Q: What does DFT (LDA) give for tetragonal AuBaSiZn2 (space group I4mm, no. 107) (remark: without LO-TO splitting)?
A: The top optical phonon is 280 cm⁻¹.

Task: estimate the DFT-r2SCAN result for Ge5Si3 (space group P-4m2).
Answer: lowest optical phonon at the zone centre (negative if imaginary) 77.76 cm⁻¹, mean lattice thermal conductivity at 300 K 41.12 W/(m K), lattice thermal conductivity across the c axis at 300 K 45.51 W/(m K), lattice thermal conductivity along the c axis at 300 K 32.34 W/(m K) and mean lattice thermal conductivity at 300 K with a single isotope of each element 45.51 W/(m K)

Task: estimate the MACE-MPA-0 (machine-learned potential) result for tetragonal HfMoNiZr (space group P4mm, no. 99) (remark: without LO-TO splitting).
Answer: top optical phonon 199 cm⁻¹

Q: What does r2SCAN+rVV10+SOC give for tetragonal LaPb2PdSi (space group I4mm, no. 107)?
A: The energy of formation is -0.49 eV per atom.